HfRhNiCu (space group Pmmm)
functional: HSE06
lowest q = 0 optical phonon frequency ν_opt (minus sign if imaginary): 124.3 cm-1